Ba3Zr2O7 (I4/mmm) / DFT-r2SCAN / volume 16.1 Å³ per atom
Cl<sub>3</sub>Sn (C2), window: 150 450 / DFT-r2SCAN / strongest Raman line between 150 and 450 cm⁻¹ 278 cm⁻¹ / scattering efficiency of the strongest Raman line between 150 and 450 cm⁻¹ 1844.5 10⁻⁹ per cm and steradian / scattering efficiency of all the Raman lines between 150 and 450 cm⁻¹, longitudinal ones aside 4645.7 10⁻⁹ per cm and steradian / share of the strongest Raman line between 150 and 450 cm⁻¹ in the area of all above 50 cm⁻¹, longitudinal ones aside 23 % / highest vibration at Γ, without the longitudinal shift 305 cm⁻¹
Au<sub>2</sub>PrSi<sub>2</sub> (I4/mmm) / DFT-r2SCAN (remark: 4f moments left out) / net moment 0.00 μB per atom
AuPbSn (F-43m) / DFT-PBEsol / net moment 0.00 μB per atom